GGA-PBEsol gives the band of the symmetric Ru-C stretch of CH bonded to two C and Ru (mixed with the Ru-O stretch of OH bonded to Ru and Si; one mode per cell) at the reacting site before the step O-H* + O-Ru(C5H5)* → (O)2Ru* + CpH (earlier: RuCp2 binds at O-H and loses Cp as CpH) on SiO2 (amorphous, surface OH: 4.1 nm⁻²) (supercell cross-section 1.5 nm²) (remark: not checked against measurements; one small patch, and a learned potential made the glass; less sure, as it couples to atoms that were held; rough, from few k-points) an integrated IR absorption intensity per cell, summed over both in-plane polarisations of 69 km/mol.
rev-vdW-DF2 gives the band of the rock of SiH2 bonded to Cl and Si (mixed with the motion of the slab's own bonds; one mode per cell) at the reacting site after the step SiH2Cl2(g) → SiH2Cl* + Cl* (at the two atoms of one dimer (bare Si and bare Si)) on otherwise H-covered Si(001)-2×1 (2.4 nm² cell) (remark: not checked against measurements; the product may have lower forms) an out-of-plane IR intensity per cell of 0.8 km/mol.